DFT results

Formula & Case & Functional & Remark & Adsorption energy (negative if bound) [eV] \\
\hline
SiCl4 adsorbate on a hydroxylated monoclinic HfO2(001) surface with a bridging OH coverage of 7.6 per nm² & associative (non-dissociative) adsorption at 0.95 nm⁻² & RPA+rSE@PBEsol//r2SCAN+rVV10 & not checked against measurements & -1.68 \\
CHF3 adsorbed on α-cristobalite SiO2(101) with 4.9 single silanols per nm² & coverage 0.61 per nm², intact & HSE06-D3//r2SCAN+rVV10 & the same calculation in r2SCAN+rVV10 missed its lab check & -0.28 \\
B(OEt)3 adsorbed on hydroxylated α-Al2O3(0001), with 15.3 bridging OH per nm² & coverage 0.73 per nm², intact & rev-vdW-DF2//r2SCAN+rVV10 & not checked against measurements & -0.89 \\
WCl6 adsorbed on the clean, buckled-dimer Si(100)-p(2×2) surface & associative (non-dissociative) adsorption at 0.85 nm⁻² & HSE06-D3//r2SCAN+rVV10 & the same calculation in r2SCAN+rVV10 missed its lab check; partly dissociated, with a bond stretched by over 18%; at best metastable, as a reacted form is lower in r2SCAN+rVV10 & -4.04 \\